Simulation summary

According to DFT (r2SCAN), Sr<sub>2</sub>Rh<sub>3</sub>PdSn<sub>4</sub> (P-4m2, No. 115) has a number of 4d electrons per rhodium atom in filled states of 8.6, a barycentre of the filled part of the Rh 4d band referenced to the Fermi energy of -2.28 eV, a number of 4d electrons per palladium atom in filled states of 9.4, a barycentre of the filled part of the Pd 4d band referenced to the Fermi energy of -3.37 eV, a number of 5s electrons per tin atom in filled states of 1.5 and a barycentre of the filled part of the Sn 5s band referenced to the Fermi energy of -7.76 eV.